DFT results

## antipolar orthorhombic Pbca ZrO2 with a gadolinium cation fraction of 6.25% and a compensating oxygen-vacancy concentration of 1.56% of O sites, film constrained in plane to the (111) net of the polar phase, biaxially strained by +1%, own lowest-energy orientation, alloy modeled by one Zr30Gd2O63 SQS
DFT-LDA results
remark: not checked against measurements
film energy relative to the polar orthorhombic phase (Pca2_1) film: -7.6 meV per formula unit

## tetragonal (P42/nmc) Hf0.5Zr0.5O2 doped with 6.25 at.% Ti (cation basis), film constrained in plane to the (001) net of the polar phase, biaxially strained by -1%, own lowest-energy orientation, alloy modeled by one Hf15Zr15Ti2O64 SQS
DFT-LDA results
remark: the same calculation in r2SCAN+rVV10 missed its lab check
film energy relative to the polar orthorhombic phase (Pca2_1) film: 36.1 meV per formula unit

## antipolar orthorhombic Pbca ZrO2 with a magnesium cation fraction of 3.12% and a compensating oxygen-vacancy concentration of 1.56% of O sites, film constrained in plane to the (001) net of the polar phase, biaxially strained by +2%, own lowest-energy orientation, alloy modeled by one Zr31MgO63 SQS
r2SCAN+rVV10 results
remark: not checked against measurements
film energy relative to the polar orthorhombic phase (Pca2_1) film: -19.4 meV per formula unit

## non-polar Pbcn phase of HfO2 with 6.25% of the cations replaced by Ti, film constrained in plane to the (001) net of the polar phase, biaxially strained by -3%, own lowest-energy orientation, alloy modeled by one Hf30Ti2O64 SQS
DFT-LDA results
remark: not checked against measurements
film energy relative to the polar orthorhombic phase (Pca2_1) film: 31.4 meV per formula unit

## Hf0.5Zr0.5O2 (polar orthorhombic Pca2₁) doped with Ga on 6.25% of the cation sublattice and charge-balanced by vacancies on 1.56% of O sites, film constrained in plane to the (001) net of the polar phase, biaxially strained by -2%, own lowest-energy orientation, alloy modeled by one Hf15Zr15Ga2O63 SQS
HSE06 on r2SCAN+rVV10 geometries results
remark: not checked against measurements
film energy relative to the polar orthorhombic phase (Pca2_1) film: -25.4 meV per formula unit

## tetragonal-phase HfO2 with space group P42/nmc, film constrained in plane to the (001) net of the polar phase, biaxially strained by 0%, in its own energetically favored orientation
DFT-LDA results
remark: the same calculation in r2SCAN+rVV10 missed its lab check
film energy relative to the polar orthorhombic phase (Pca2_1) film: 76.8 meV per formula unit

## polar orthorhombic (Pca21) HfO2 with Ce on 6.25% of the cation sites, clamped to the polar phase's (001) plane at -2% biaxial strain, in its own lowest orientation, one quasi-random Hf30Ce2O64 cell
r²SCAN results
remark: not checked against measurements
film energy relative to the polar orthorhombic phase (Pca2_1) film: -23.1 meV per formula unit

## tetragonal (P42/nmc) ZrO2 doped with 6.25 at.% Ti (cation basis), film constrained in plane to the (111) net of the polar phase, biaxially strained by -1%, own lowest-energy orientation, alloy modeled by one Zr30Ti2O64 SQS
HSE06 on r2SCAN+rVV10 geometries results
remark: the same calculation in r2SCAN+rVV10 missed its lab check
film energy relative to the polar orthorhombic phase (Pca2_1) film: 12.3 meV per formula unit

## monoclinic Hf0.5Zr0.5O2, space group P21/c, doped with yttrium (6.25% of cation sites) and containing 1.56% compensating oxygen vacancies, film constrained in plane to the (001) net of the polar phase, biaxially strained by 0%, own lowest-energy orientation, alloy modeled by one Hf15Zr15Y2O63 SQS
DFT-LDA results
remark: not checked against measurements
film energy relative to the polar orthorhombic phase (Pca2_1) film: -24.8 meV per formula unit

## antipolar orthorhombic (Pbca) ZrO2 with Y on 6.25% of the cation sites and compensating vacancies on 1.56% of the O sites, clamped to the polar phase's (111) plane at -2% biaxial strain, in its own lowest orientation, one quasi-random Zr30Y2O63 cell
GGA-PBEsol results
remark: not checked against measurements
film energy relative to the polar orthorhombic phase (Pca2_1) film: -7.3 meV per formula unit

## tetragonal (P42/nmc) Hf0.5Zr0.5O2, clamped to the polar phase's (001) plane at +1% biaxial strain, in its own lowest orientation, one quasi-random Hf16Zr16O64 cell
GGA-PBEsol results
remark: the same calculation in r2SCAN+rVV10 missed its lab check
film energy relative to the polar orthorhombic phase (Pca2_1) film: 59.7 meV per formula unit

## ZrO2 (polar orthorhombic Pca2₁) doped with Sc on 6.25% of the cation sublattice and charge-balanced by vacancies on 1.56% of O sites, film constrained in plane to the (001) net of the polar phase, biaxially strained by -1%, own lowest-energy orientation, alloy modeled by one Zr30Sc2O63 SQS
HSE06 on r2SCAN+rVV10 geometries results
remark: not checked against measurements
film energy relative to the polar orthorhombic phase (Pca2_1) film: 0.0 meV per formula unit

## antipolar orthorhombic Pbca HfO2 with a calcium cation fraction of 3.12% and a compensating oxygen-vacancy concentration of 1.56% of O sites, film constrained in plane to the (001) net of the polar phase, biaxially strained by +3%, own lowest-energy orientation, alloy modeled by one Hf31CaO63 SQS
DFT-LDA results
remark: not checked against measurements
film energy relative to the polar orthorhombic phase (Pca2_1) film: -39.5 meV per formula unit

## antipolar orthorhombic Pbca ZrO2 with a strontium cation fraction of 3.12% and a compensating oxygen-vacancy concentration of 1.56% of O sites, film constrained in plane to the (001) net of the polar phase, biaxially strained by -3%, own lowest-energy orientation, alloy modeled by one Zr31SrO63 SQS
r²SCAN results
remark: not checked against measurements
film energy relative to the polar orthorhombic phase (Pca2_1) film: -78.9 meV per formula unit

## monoclinic HfO2, space group P21/c, doped with strontium (3.12% of cation sites) and containing 1.56% compensating oxygen vacancies, film constrained in plane to the (001) net of the polar phase, biaxially strained by -3%, own lowest-energy orientation, alloy modeled by one Hf31SrO63 SQS
r²SCAN results
remark: not checked against measurements
film energy relative to the polar orthorhombic phase (Pca2_1) film: -38.1 meV per formula unit

## antipolar orthorhombic (Pbca) ZrO2 with Al on 6.25% of the cation sites and compensating vacancies on 1.56% of the O sites, clamped to the polar phase's (111) plane at +2% biaxial strain, in its own lowest orientation, one quasi-random Zr30Al2O63 cell
r²SCAN results
remark: not checked against measurements; the polar phase is strongly distorted
film energy relative to the polar orthorhombic phase (Pca2_1) film: 42.9 meV per formula unit